Calculated properties

* LaY₂ScAs₄ (P2/m, monoclinic): r2SCAN+rVV10 nearest neighbours (Sc–As) 2.86 Å, nearest neighbours (Y–As) 2.86 Å, nearest neighbours (La–As) 2.96 Å
* KBiSn2F8 (P2/m): r2SCAN+rVV10 nearest neighbours (Sn–F) 2.10 Å, nearest neighbours (Bi–F) 2.23 Å, nearest neighbours (K–F) 2.62 Å
* Sc₅Ag₃ (P4/mmm, tetragonal): r2SCAN meta-GGA nearest neighbours (Sc–Ag) 2.93 Å
* Cs2SeS (P21/c): r2SCAN+rVV10 nearest neighbours (Se–S) 2.29 Å, nearest neighbours (Cs–S) 3.38 Å